r2SCAN+rVV10 gives hexagonal NbN (101̄1) on Au (111), fit 4 a work of separation of 3.57 J/m², a shortest distance across of 2.79 Å and a contact potential of -1.48 eV.
r2SCAN+rVV10 predicts that P63/mmc C(0001) on P63mc AlN(10-10) has a shortest distance across of 3.02 Å and an interface dipole of -0.628 eV.
r2SCAN+rVV10 with HSE06 band edges gives the Na₃P (0001)/hexagonal BN (0001) interface a valence offset (film less substrate) of 3.81 eV and a conduction offset (film less substrate) of -0.545 eV.
r2SCAN+rVV10 gives Im-3m Mo(110) on R-3 MgPdF6(01-12) (remark: this method failed a lab check: work of separation) a work of separation of 4.39 J/m².
r2SCAN+rVV10 gives Ag (110) on As₂Se₃ (010), fit 2 a shortest distance across of 2.59 Å and an interface dipole of -0.227 eV.
PBEsol gives Al₂Bi₂Y₅ (space group Cmce) a net moment of 0.00 μB/atom.
r2SCAN+rVV10 with HSE06 band edges predicts that Co (0001) on top of Ga₂O₃ (100) (β-gallia structure) has an electron barrier of 0.617 eV.
r2SCAN+rVV10 predicts that V₃Sn (100) on hexagonal CdS (112̄0) has a shortest distance across of 2.24 Å and an interface dipole of -1.01 eV.